DFT results

Compound, Symmetry, Theory, ΔE_f [eV/atom]
Y₂ZrGa₂, P4/mbm, r²SCAN, -0.55